Simulation summary

| Compound | Space group | Case | Method | Result |
|---|---|---|---|---|
| Al2CS | No. 160 | -2.4% biaxial strain in the (0001) plane | GGA-PBE | energy relative to the unstrained cell 15.95 meV/atom; mean in-plane stress, positive in tension -7.082 GPa |
| Sn2Hf4SiGeO16 | No. 47 | +0.5% uniaxial strain along [010] | PET-OMat-S (machine-learned potential) | energy relative to the unstrained cell 0.259 meV/atom; uniaxial stress, positive in tension 1.464 GPa |
| VScC2 | No. 166 | +1.5% biaxial strain in the (0001) plane | PET-MAD-S 1.6 (machine-learned potential) | energy relative to the unstrained cell 7.106 meV/atom; mean in-plane stress, positive in tension 7.114 GPa |
| YNbN2S | P-6m2 | +1% uniaxial strain along [0001] | GGA-PBEsol | energy relative to the unstrained cell 0.748 meV/atom; uniaxial stress, positive in tension 1.763 GPa |